octafluorocyclobutane adsorbed on hydroxylated monoclinic HfO2(-111), with 2.3 terminal OH, 2.3 bridging OH and 2.3 H2O per nm², coverage 0.76 per nm², intact / HSE06-D3//r2SCAN+rVV10 (remark: not checked against measurements) / E_ads (negative for stable adsorption): -0.39 eV
SiHMe3 adsorbed on bare α-quartz SiO2(0001), closed by siloxane bridges, coverage 0.70 per nm², intact / RPBE-D3//r2SCAN+rVV10 (remark: not checked against measurements) / E_ads (negative for stable adsorption): -0.35 eV
Cl adatom on OH/H-terminated Si(100)-(2×1) (one of each per dimer, all OH on the same side of the row), coverage 0.85 per nm² / ωB97M-V//r2SCAN+rVV10 (remark: not checked against measurements; a bond of the surface opens) / E_ads (negative for stable adsorption): -2.07 eV / E_ad referenced to 0.5 Cl2: -0.81 eV
NMe3 adsorbed on hydroxylated α-Al2O3(0001), with 15.3 bridging OH per nm², coverage 0.73 per nm², intact / rev-vdW-DF2//r2SCAN+rVV10 (remark: not checked against measurements) / E_ads (negative for stable adsorption): -0.61 eV
MoOF adsorbed on the Mo (321) facet / RPBE//rev-vdW-DF2 (remark: the same calculation in rev-vdW-DF2 missed its lab check) / adsorption energy (negative values indicate binding): -5.09 eV / formation energy referenced to solid Mo and gas-phase HF, H2O and H2: -2.25 eV